DFT results

BEEF-vdW run on InGa2Al3Sb6 (P3m1), pressurized to 3 GPa finished: volume = 29.8 Å3/atom
GGA-PBEsol run on InMnSn (P4/nmm) finished: volume = 20.1 Å3/atom
GGA-PBEsol run on Pd5GeSi4 (P4/mmm) finished: volume = 14.3 Å3/atom
LDA run on C2N2 (Pbca), at 4 GPa finished: volume = 11.3 Å3/atom
r²SCAN run on Ti3TaGe2 (P2/m) finished: volume = 16.0 Å3/atom
mBEEF run on Ca2Sn2SbP (P4mm) finished: volume = 29.1 Å3/atom
LDA run on BAl3Sb4 (R3m), pressurized to 1 GPa finished: volume = 25.6 Å3/atom
GGA-PBEsol run on Hf3TiBi2P2 (P3m1) finished: volume = 20.1 Å3/atom
r²SCAN run on full-Heusler TaFe2Al (Fm-3m), at 16 GPa finished: volume = 11.9 Å3/atom
optB88-vdW run on Lu2CCl2 (R-3m), pressurized to 1.5 GPa (remark: doubtful: the cell isn't fully relaxed) finished: volume = 19.4 Å3/atom
r²SCAN run on Pb6SeSTe4 (C2/m) finished: volume = 32.4 Å3/atom
GGA-PBEsol run on RuIn3 (P42/mnm), under biaxial strain of +1% in the (110) plane finished: volume = 22.3 Å3/atom
LDA run on Al2Se5 (I4/m) finished: volume = 22.8 Å3/atom
mBEEF run on LiC2O2 (C2/m), under biaxial strain of +2% in the (010) plane finished: volume = 11.3 Å3/atom
r²SCAN run on Ca2HgNBi (P4/mmm) finished: volume = 22.4 Å3/atom
GGA-PBEsol run on Sn2TiO4 (P42/mbc) finished: volume = 15.2 Å3/atom
HSEsol run on CrB-type YGe (Cmcm), under biaxial strain of -1.6% in the (001) plane finished: volume = 21.5 Å3/atom
HSE run on W2CuNi (Pmm2) finished: volume = 13.4 Å3/atom
HSE run on TiPtGe (P-6m2) finished: volume = 15.2 Å3/atom
Hartree-Fock run on Hg2Zn3Se4Te (R3m), under biaxial strain of +1% in the (0001) plane finished: volume = 29.4 Å3/atom
MS-PBEl run on CaWF6 (Fm-3m) finished: volume = 19.4 Å3/atom
MS0 run on MgHfIrIn (F-43m) finished: volume = 17.9 Å3/atom
r2SCAN+rVV10 run on ScGaAl2N4 (Cmmm), pressurized to 4 GPa finished: volume = 9.2 Å3/atom
WC run on SnGe (Pmma), at 4 GPa finished: volume = 27.4 Å3/atom
vdW-DF-C09 run on Ba2ZrPbO6 (Fm-3m), ε_[111] = -0.5%, uniaxial finished: volume = 15.3 Å3/atom
r²SCAN run on Zr2Co2BiSb (P-4m2), (1+1) SL finished: volume = 19.1 Å3/atom
GGA-PBEsol run on YLuV2Se8 (I-4), under biaxial strain of -0.75% in the (001) plane finished: volume = 23.7 Å3/atom
r²SCAN run on HgZn3SSe3 (Cm) finished: volume = 23.4 Å3/atom
AM05 run on Ti4GaO2S (P-6m2) finished: volume = 12.1 Å3/atom
GGA-PBEsol run on MgBeO2 (Pmc21) finished: volume = 9.2 Å3/atom
r2SCAN+D3(BJ)-ATM run on SrPtCuZn (R3m) finished: volume = 21.1 Å3/atom
r2SCAN+D3(BJ) run on InBiSe (P21/m) finished: volume = 33.2 Å3/atom